Mo(110) on Al2SiO5(101); r2SCAN+rVV10 with HSE06 band edges; E_c − E_F at the interface 2.48 eV